crystal & symmetry & system & method & result \\
\hline
orthorhombic ZrPdGeSi & Pmn2$_{1}$ & fixed ZrNiGeSi cell & HSE & calculated band-gap energy 0.00 eV \\
rhombohedral ordered SnS$_{0.8}$Te$_{0.2}$ & R$\bar{3}$m & - & HSE & average volume per atom 25.8 Å^3/atom \\
CaCu2Se2 & P-3m1 & - & OFR2 & ΔE$_{f}$ -0.89 eV atom⁻¹ \\
rhombohedral TlHF$_{2}$ & R$\bar{3}$m & - & r²SCAN & cell length a 4.281 angstrom; lattice parameter c 14.67 angstrom; ρ$_{calc}$ 5.205 g/cm3; average nearest-neighbour interatomic distance 1.552 angstrom; min. Tl–1NN distance 2.797 angstrom; largest Tl–ligand distance in the first coordination shell 2.797 angstrom \\